Calculated properties

With PET-MAD-S 1.6 (machine-learned potential), we obtain for AlBa<sub>3</sub>Sb<sub>2</sub>SO<sub>8</sub> (space group P-1) (small pair separation) (remark: doubtful: the cells may differ in a second way, such as a distortion that only some of them made, so their differences needn't come from the stated change) a defect pairing energy (negative when pairing is favourable) of -1.045 eV.
With HISS, we obtain for an ultrathin sheet of CaOCl a theoretical widest gap in the density of states around E<sub>F</sub> of 6.350 eV and a theoretical ε(lowest unoccupied) − ε(highest occupied) of 6.350 eV.
Calculations on a ZnSe(0 1 0) slab (space group Pmmn) (18.4-Å-thick slab) with mBEEF yield an ionization potential (IP) of 6.01 eV. Experiment gives ZnSe (F-43m) an ionisation energy of 6.76 eV.
Calculations on Cl<sub>Se</sub> in InLiSe<sub>2</sub> (space group I4<sub>1</sub>/amd) (1 of 16 replaced) with DFT-r2SCAN yield an energy of substitution of -0.98 eV.
Calculations on SnIn<sub>5</sub>Sb<sub>2</sub>AsTe (space group P1) with PET-OMat-S (machine-learned potential) yield a mean atomic volume of 35.6 Å³/atom.
With r2SCAN+D4, we obtain for an ultrathin sheet of SbAsTe<sub>3</sub> (space group C2/m) (layer number N = 1) an ionization potential (IP) of 4.77 eV.
Calculations on a HfSc<sub>5</sub>N<sub>6</sub>(0 1 0) slab (space group C2/m) (9.5-Å-thick slab) with DFT-HSE06 yield an electronic density of states near the Fermi level (within about 0.2 eV) of 0.188 states/eV per atom.
Calculations on HfTi3Ge2 (space group Fmm2) with DFT-r2SCAN yield a bulk modulus K of 135 GPa.
With HISS, we obtain for Cd2InAl3O8 (space group Cm) a theoretical widest gap in the density of states around E<sub>F</sub> of 3.806 eV and a theoretical ε(lowest unoccupied) − ε(highest occupied) of 3.806 eV.
Calculations on the (110) surface of Y2PdAg (space group P4/mmm) (19.8 Å film) with HISS (remark: doubtful: it includes the strain energy of another functional's geometry) yield an E<sub>surf</sub> of 1.02 J/m².
Calculations on Zn<sub>2</sub>MgS<sub>2</sub>Se (space group Imm2) with HSEsol yield an average electron effective mass of 0.19 m₀.
With r2SCAN+rVV10, we obtain for an ultrathin sheet of MnCa<sub>2</sub>I<sub>6</sub> (space group P-31m) (layer number N = 1) a ⟨d<sub>NN</sub>⟩ of 2.976 Å, a thickness d from the bottommost to the topmost atom of 3.462 Å and a unit cell dimension a of 7.551 Å.
With DFT-r2SCAN, we obtain for AuCuB<sub>2</sub>S<sub>4</sub> (space group P1) a mean atomic volume of 16.9 Å³/atom.
Calculations on SnIr<sub>2</sub>Sr<sub>2</sub> (space group C2/c) with r2SCAN+SOC (remark: doubtful: it includes the strain energy of another functional's geometry) yield an E<sub>f</sub> of -0.54 eV per atom.
Calculations on HfCuSn (space group I4/mmm) with DFT-r2SCAN yield an electronic density of states near the Fermi level (within about 0.4 eV) of 0.349 states/eV per atom.
With DFT (LDA), we obtain for Sr substituting for Sc in AlB2-type ScB2 (space group P6/mmm) (1 in 8) (remark: doubtful: it includes the strain energy of another functional's geometry) an energy of substitution of 4.83 eV.
Calculations on V<sub>O</sub><sup>0</sup> (next to 2 Sc and 1 Ta) in Ta<sub>2</sub>AlScO<sub>8</sub> (space group P2/m) (24-atom host supercell) with HISS (remark: doubtful: the moment doesn't fit the electron count, so bands are partly filled on this k-mesh) yield a theoretical widest gap in the density of states around E<sub>F</sub> of 2.644 eV, a theoretical ε(lowest unoccupied) − ε(highest occupied) of 0.000 eV, a net spin magnetic moment per cell of 1 μ_B and a maximum spin magnetic moment on a single atom of 0.145 μ_B.
Calculations on Hf2Zr2Se4Te3S (space group Cm) with r2SCAN+D3(BJ) yield an E<sub>f</sub> of -1.40 eV per atom.
With DFT (LDA), we obtain for Ag<sub>Mg</sub> in sodalite-type Mg<sub>4</sub>P<sub>6</sub>N<sub>12</sub>S (Ag doping level: 12.5%) a net spin magnetic moment per cell of 1 μ_B and a maximum spin magnetic moment on a single atom of 0.263 μ_B.
Calculations on the (010) surface of CoCuInBi (space group Pmc21) (5.5 Å film) with DFT-HSE06 (remark: doubtful: it includes the strain energy of another functional's geometry) yield an E<sub>surf</sub> of -0.26 J/m².
With DFT-r2SCAN, we obtain for the (110) surface of TaMn4Al3 (space group P4/mmm) (6.3 Å film) (remark: doubtful) an electronic density of states near the Fermi level (within about 0.2 eV) of 0.610 states/eV per atom and a near-E<sub>F</sub> spin polarization of -42.78 %.
Calculations on V<sub>Hf</sub><sup>0</sup> (6-fold site) in Co<sub>4</sub>Hf<sub>3</sub>Si<sub>4</sub> (space group Immm) (33-atom supercell, referenced to the pure elements) with MACE-MPA-0 (machine-learned potential) yield a ΔE<sub>f</sub> of 3.77 eV.
Calculations on Cl<sub>i</sub><sup>0</sup> in In<sub>2</sub>ScRbCl<sub>6</sub> (space group R3) (30-atom host supercell) with DFT-r2SCAN (remark: doubtful) yield a net spin magnetic moment per cell of 0.112 μ_B and a maximum spin magnetic moment on a single atom of 0.044 μ_B.
With r2SCAN+SOC, we obtain for a MoW<sub>8</sub>Nb<sub>2</sub>(0 0 1) slab (space group C2/m) (13.7-Å-thick slab) (remark: doubtful: it includes the strain energy of another functional's geometry) an E<sub>surf</sub> of 3.77 J/m².
Calculations on Al<sub>3</sub>ZnBa (space group I4mm) with r2SCAN+SOC yield an electronic density of states near the Fermi level (within about 0.4 eV) of 0.316 states/eV per atom.
With r2SCAN+D3(BJ), we obtain for P<sub>Se</sub> (site 5 of 5) in TiHf<sub>2</sub>SSe<sub>5</sub> (space group Cm) (1 of 15 replaced) a unit cell dimension a of 13.61 Å, a lattice parameter b of 3.659 Å, a unit cell dimension c of 8.736 Å, a mean distance between the dopant and its 3 nearest neighbours of 2.454 Å and a relative variation of the volume per atom of -1.883 %.
With OFR2, we obtain for Au<sub>Bi</sub><sup>0</sup> in BiAuAs (space group P2<sub>1</sub>3) (24-atom supercell, referenced to the pure elements) (remark: doubtful: it includes the strain energy of another functional's geometry) a ΔE<sub>f</sub> of 1.02 eV.
Calculations on CaSrSi (space group F-43m) with vdW-DF-C09 (remark: doubtful: it includes the strain energy of another functional's geometry) yield an E<sub>f</sub> of -0.46 eV per atom.
Calculations on Hf substituting for Pd in PdAl (space group P213) (1 in 16) with DFT-HSE06 (remark: doubtful) yield an energy of substitution of 2.65 eV.
With r2SCAN+rVV10, we obtain for Ni<sub>Cu</sub> (4-fold site) in Cu<sub>3</sub>MgCa<sub>2</sub>As<sub>4</sub> (space group P-4m2) (1 of 12 replaced) (remark: doubtful: it includes the strain energy of another functional's geometry) an energy of substitution of 0.27 eV.
Calculations on Ta<sub>Nb</sub> in NbAlSr<sub>2</sub>O<sub>6</sub> (space group Fm-3m) (1 of 4 replaced) with DFT-PBEsol (remark: doubtful) yield an energy of substitution of -0.67 eV.
With LAK, we obtain for a TlKO<sub>2</sub>(11-20) slab (space group R-3m) (8.6-Å-thick slab) (remark: doubtful: it includes the strain energy of another functional's geometry) an E<sub>surf</sub> of 0.67 J/m².